1. gas-phase abstraction Sc(Me-amd)Cp2 + CH3 → Sc(CH3NC(CH3)NCH2)Cp2 + CH4, Me-amd: N,N'-dimethylacetamidinate: ωB97X-D3(BJ) Hirshfeld charge q(Sc) in the first product 0.42 e, d(C–H) of the new bond in the second product 1.10 angstrom, Mayer bond index for the C-H bond formed in the second product 1.00, C Hirshfeld charge (product 2) -0.17 e